Simulation summary

delta-yttrium dihydride was studied in HISS+SOC, where its density of states within about 0.4 eV of the Fermi level equals 0.180 states/eV per atom.